| Formula | Space group | System | Theory | Remark | Transition level above the bulk valence band (+2/0, at the core) [eV] | Transition level above the bulk valence band (+3/+2, in the bulk) [eV] | Transition level above the bulk valence band (+2/+1, in the bulk) [eV] | Transition level above the bulk valence band (+1/-1, in the bulk) [eV] |
|---|---|---|---|---|---|---|---|---|
| silicon carbide | P63mc, hexagonal | interstitial B atom at the C-type core of the Frank partial of vacancy character, 4H polytype, Burgers vector 1/4[0001], line along ⟨11-20⟩, fault plane (0001), lowest core structure found, one defect per 12.3 Å of line | DFT (r2SCAN) | not checked against measurements | 0.66 | 0.56 | 1.12 | 2.16 |